{"compound": "Li₃TaSe₄", "space_group": "I-42m", "method": "GGA-PBEsol", "enthalpy of formation [eV/atom]": -0.9}